Computed values

PrHg in Pm-3m by PBE -> density 9.81 g cm⁻³, decomposition energy ΔEd (compound minus competing phases) -144 meV atom⁻¹, density of states at the Fermi energy 1.10 per eV per atom
Fe2O3(OH) in C2/m by r²SCAN+rVV10 -> density 4.81 g cm⁻³, decomposition energy ΔEd (compound minus competing phases) 53 meV atom⁻¹, cohesive energy (E_coh) 4.79 eV per atom, density of states at the Fermi energy 0.23 per eV per atom